Simulation summary

SnGeO3 (P21/c), sheet, 2 layers by HSEsol+SOC -> calculated minimum vertical band gap 3.054 eV, harmonic mean of the directional hole effective masses 1.024 m_0
tetragonal Ag2TeI4 (I4/m), (100) surface plane, 12.0 Å slab by hybrid DFT (HSE06) -> calculated minimum vertical band gap 1.887 eV
cubic PbTe2 (Pa-3) by HSEsol -> calculated minimum vertical band gap 1.077 eV
Tl2ZrF6 (P-3m1), (10-10) surface, 10.5 Å film by DFT (r2SCAN) -> calculated minimum vertical band gap 5.805 eV
cubic NaRaIrH6 (F-43m), (110) surface plane, 11.2 Å slab by hybrid DFT (HSE06) -> calculated minimum vertical band gap 4.229 eV
Mo2STe3 (Pmn21), sheet, 1 layer by evGW0@r²SCAN -> calculated minimum vertical band gap 1.953 eV
orthorhombic Rb2TlBr3 (Immm), (010) surface plane, 10.1 Å slab by hybrid DFT (HSE06) -> calculated minimum vertical band gap 4.793 eV
tetragonal K2CdSiTe4 (I-42m) by EV93 -> calculated minimum vertical band gap 1.553 eV
trigonal LaAlWO6 (P312), (11-20) surface plane, 7.6 Å slab by hybrid DFT (HSE06) -> calculated minimum vertical band gap 4.365 eV
orthorhombic SnHg3Se4 (Pmn21), (110) surface plane, 11.4 Å slab by HISS+SOC -> calculated minimum vertical band gap 1.678 eV
orthorhombic Y2S2Se (Immm), (010) surface plane, 10.7 Å slab by HSEsol -> calculated minimum vertical band gap 3.028 eV
tetragonal Cd2GeSe4 (I-42m) by SCAN+rVV10 -> calculated minimum vertical band gap 1.732 eV